Calculated properties

With r2SCAN with HSE06 band edges, we obtain for a tungsten interstitial (W$_{\mathrm{i}}$) in Dy$_2$O$_3$ (dysprosia) (space group #206) (with the pure elements as reservoirs) (remark: a lower state may be missing; an unsure finite-size correction; the guest's 4f shell is frozen; not checked against measurements) a ΔH$_f$ (E$_F$ = E$_{VBM}$ + E$_g$/2) of 4.16 eV and a most stable charge state with the Fermi level at midgap of 3 e.
Calculations on In on Mg's site in rutile MgF2 (space group P42/mnm) (with the pure elements as reservoirs) with HSE06 (remark: not checked against measurements) yield a ΔH$_f$ (E$_F$ = E$_{VBM}$ + E$_g$/2) of 4.11 eV, a most stable charge state with the Fermi level at midgap of 1 e, a defect formation energy at the valence band maximum (q = +1) of -0.62 eV, a defect formation energy at the valence band maximum (q = 0) of 6.18 eV and a defect formation energy at the valence band maximum (q = -1) of 13.17 eV.
With r2SCAN with HSE06 band edges, we obtain for boron at the yttrium position (BY) in YAG (yttrium aluminum garnet) (space group #230) (with the pure elements as reservoirs) (remark: not checked against measurements) a ΔH$_f$ (E$_F$ = E$_{VBM}$ + E$_g$/2) of 6.95 eV and a most stable charge state with the Fermi level at midgap of 0.00 e.
With HSE06, we obtain for interstitial C in zinc-blende InP (space group F-43m) (with the pure elements as reservoirs) (remark: a lower state may be missing; not checked against measurements) a ΔH$_f$ (E$_F$ = E$_{VBM}$ + E$_g$/2) of 4.77 eV, a most stable charge state with the Fermi level at midgap of 1 e, a defect formation energy at the valence band maximum (q = +2) of 3.75 eV, a defect formation energy at the valence band maximum (q = +1) of 4.07 eV and a defect formation energy at the valence band maximum (q = 0) of 4.89 eV.